YCo<sub>2</sub>Ga<sub>3</sub> (P6/mmm, No. 191) was studied in DFT (r2SCAN), where its mean atomic volume equals 15.5 Å3/atom. Pr<sub>2</sub>Ni<sub>12</sub>P<sub>7</sub> (P-6, No. 174) was studied in DFT (r2SCAN), where its Pr 5d PDOS per atom integrated over occupied states equals 2.6, its mean energy of the filled praseodymium 5d states measured from the Fermi level equals -3.44 eV, its Ni 3d PDOS per atom integrated over occupied states equals 8.9, its mean energy of the filled nickel 3d states measured from the Fermi level equals -2.33 eV, its P 3p PDOS per atom integrated over occupied states equals 3.8 and its mean energy of the filled phosphorus 3p states measured from the Fermi level equals -5.15 eV. C<sub>12</sub>H<sub>12</sub>Cl<sub>2</sub>N<sub>2</sub>O<sub>3</sub> (P-1, No. 2) was studied in r²SCAN+rVV10, where its electron m* at 10° relative to [11−1] equals 16 m0. Mg<sub>3</sub>Pt<sub>2</sub>Zn<sub>2</sub> (C2/m, No. 12) was studied in DFT (r2SCAN), where its unscreened Drude plasma frequency ħω_p equals 7.47 eV, its ħω of the lowest plasmon equals 2.69 eV, its width of the transparent window on the high-energy side of the plasmon equals 0.00 eV, its plasmonic figure of merit −ε′/ε″ at 633 nm equals 2.2, its solar energy absorption of an opaque layer equals 24 % and its visible light transmission (VLT) through a 10 nm film equals 55 %. Within DFT (r2SCAN), SrCaN<sub>4</sub> (C2, No. 5) is found to have a closest N–N contact distance of 1.24 Å, a distance between the nearest calcium and nitrogen atoms of 2.33 Å and a distance between the nearest strontium and nitrogen atoms of 2.46 Å. Within DFT (r2SCAN), LiAg<sub>5</sub>Cl<sub>8</sub> (I-4, No. 82) is found to have an electric field gradient V<sub>zz</sub> at Li of 0.12 ×10²¹ V/m², a lithium electric field gradient (EFG) asymmetry parameter of 0.00, a magnitude of C<sub>Q</sub>(Li) of 0.113 MHz and a highest nuclear quadrupole resonance frequency of lithium of 0.057 MHz. Within DFT (r2SCAN), TbS (Fm-3m) is found to have an ε<sub>2</sub>^inter(3 eV) of 1.0 and an ε<sub>2</sub>^inter(5 eV) of 3.0. Within DFT (r2SCAN), Ag<sub>5</sub>Au<sub>2</sub>Sn (Pbam, No. 55) is found to have a density of states at the Fermi level of 0.28 per eV per atom. Within r²SCAN+U, In<sub>2</sub>VF<sub>6</sub> (P2<sub>1</sub>/c, No. 14) is found to have a m<sub>e</sub>* (DOS) of 3.8 m0, a N<sub>C</sub> (300 K) of 1.9e+20 cm^-3, a CB1–CB2 separation within the CBM spin channel of 0.02 eV, a hole effective mass of 1.3 m0, a m*<sub>DOS</sub>,h of 3.3 m0 and a N<sub>v</sub> at 300 K of 1.5e+20 cm^-3. Ca<sub>2</sub>Pt<sub>2</sub>ZnSn<sub>3</sub> (Cm, No. 8) was studied in DFT (r2SCAN), where its mean atomic volume equals 21.8 Å3/atom. Ti<sub>6</sub>Ir<sub>5</sub>Pt (C2/m, No. 12) was studied in DFT (r2SCAN), where its calculated band gap equals 0.00 eV. Ag2Cu2TiS4 (I-42m) was studied in hybrid DFT (HSE06), where its calculated band gap equals 2.49 eV.